Simulation summary

Formula; Space group; Functional; Theoretical bandgap energy [eV]
ZnHf; Pm-3m; DFT (r2SCAN); 0.00